formula	space group	system	theory	remark	¹⁷O hyperfine coupling (Axx + Ayy + Azz)/3 [MHz]	anisotropic ¹⁷O hyperfine coupling constant b (A∥ = a + 2b) [MHz]	¹⁷O quadrupolar coupling constant CQ [MHz]	local spin population from Voronoi analysis [electrons]
o-hafnia	Pca2₁, no. 29	complex formed by an Y atom occupying a Hf lattice site and a F atom occupying an O lattice site, charge +1, spin 1/2, on the O site with 3 Hf at a mean 2.10 Å, about C1 symmetry, nucleus: O with 2 Hf at 2.12 to 2.17 Å, 1 Y at 2.36 Å and 1 O at 2.39 Å, with the most spin	DD-PBE0 on HSE06 geometries	the electron may be partly the host's own	-45.6	-101	-11.1	0.655